First-principles data

## Co2Ag(10-10) (space group P-3m1, #164), 6.8 Å slab
HSE results
remark: doubtful: it includes the strain energy of another functional's geometry
surface energy σ: 1.16 J/m²

## BaPdCuGa2 (space group P4/nmm), (110) surface, 10.9 Å film
r²SCAN results
surface energy σ: 0.85 J/m²

## Zr2CrZn(110) (space group P4/mmm, #123), 11.5 Å slab
PET-OMat-S (machine-learned potential) results
surface energy σ: 1.56 J/m²

## RhPt8Pd2 (space group C2/m), (100) surface, 20.3 Å film
SevenNet-l3i5 (machine-learned potential) results
surface energy σ: 1.36 J/m²

## MgAgSn(110) (space group I4/mmm, #139), 9.0 Å slab
r²SCAN results
surface energy σ: 0.60 J/m²

## Ca5LaN4(010) (space group C2/m, #12), 7.2 Å slab
WC results
remark: doubtful: it includes the strain energy of another functional's geometry
surface energy σ: 1.09 J/m²

## LaPt2Zn2(100) (space group I4/mmm, #139), 4.0 Å slab
HISS results
remark: doubtful: it includes the strain energy of another functional's geometry
surface energy σ: 1.22 J/m²

## Hf5SnSb2(101) (space group I4/mcm, #140), 7.5 Å slab
SevenNet-l3i5 (machine-learned potential) results
surface energy σ: 1.00 J/m²